theta-Al2O3 in C2/m, Mg on Al's site next to Mg on Al's site, charge +1, spin 3/2, on the Al site with 4 O at a mean 1.77 Å and the Al site with 6 O at a mean 1.93 Å, about C1 symmetry, nucleus: Mg with 6 O at 1.96 to 2.12 Å, part of the defect, 2.06 Å from the atom with the most spin; r²SCAN on HSE06 geometries (remark: the isotropic part lacks core polarization); A_iso(²⁵Mg) 0.73 MHz; anisotropic ²⁵Mg hyperfine coupling constant b (A∥ = a + 2b) -0.08 MHz
MgO, nitrogen–nitrogen defect pair (NO–NO), charge -1, spin 1/2, about D2h symmetry, nucleus: Mg with 5 O at 2.11 to 2.13 Å and 1 N at 2.12 Å, 2.12 Å from the atom with the most spin, mean of 4 alike; HSE06 (remark: the isotropic part lacks core polarization); A_iso(²⁵Mg) -2.92 MHz; anisotropic ²⁵Mg hyperfine coupling constant b (A∥ = a + 2b) -0.83 MHz
c-BN, magnesium–hydrogen defect pair (Mg_B–H_i), charge +1, spin 1/2, about Cs symmetry, nucleus: Mg with 4 N at 1.83 to 1.86 Å, part of the defect, 1.86 Å from the atom with the most spin; PBEsol on HSE06 geometries (remark: probably depends on the cell's size; the isotropic part lacks core polarization); A_iso(²⁵Mg) 3.37 MHz; anisotropic ²⁵Mg hyperfine coupling constant b (A∥ = a + 2b) -2.00 MHz
4H-SiC in P63mc, Mg on Si's site next to Ti on Si's site, 4H polytype, charge 0, spin 1, on the quasi-cubic site of Si and the quasi-cubic site of Si, about C1 symmetry, nucleus: Mg with 4 C at 2.04 to 2.14 Å, part of the defect, 2.14 Å from the atom with the most spin; DD-PBE0 on HSE06 geometries (remark: the ground state is unsure; the isotropic part lacks core polarization); A_iso(²⁵Mg) 6.92 MHz; anisotropic ²⁵Mg hyperfine coupling constant b (A∥ = a + 2b) 1.68 MHz
GaP, magnesium–vacancy defect pair (MgGa–VP), charge -3, spin 1/2, about Cs symmetry, nucleus: Mg with 3 P at 2.59 to 2.64 Å and 3 Ga at 2.80 to 2.95 Å, part of the defect, 2.94 Å from the atom with the most spin; HSE06 (remark: the isotropic part lacks core polarization); A_iso(²⁵Mg) 1.63 MHz; anisotropic ²⁵Mg hyperfine coupling constant b (A∥ = a + 2b) -0.71 MHz
C in Fd-3m, No. 227, magnesium-vacancy complex (MgC–VC), charge +1, spin 3/2, about C2h symmetry, nucleus: Mg with 6 C at 2.09 to 2.10 Å, part of the defect, 2.1 Å from the atom with the most spin; PBEsol on HSE06 geometries (remark: a state with opposed spins is lower; the ground state is unsure; not a gapped ground state in this method; the isotropic part lacks core polarization); A_iso(²⁵Mg) 3.78 MHz; anisotropic ²⁵Mg hyperfine coupling constant b (A∥ = a + 2b) 1.64 MHz
AlN, carbon–magnesium defect pair (CN–MgAl), charge 0, spin 1, about Cs symmetry, nucleus: Mg with 3 N at 1.99 Å and 1 C at 2.24 Å, part of the defect, 2.24 Å from the atom with the most spin; r²SCAN on HSE06 geometries (remark: the ground state is unsure; the isotropic part lacks core polarization); A_iso(²⁵Mg) -0.10 MHz; anisotropic ²⁵Mg hyperfine coupling constant b (A∥ = a + 2b) -1.53 MHz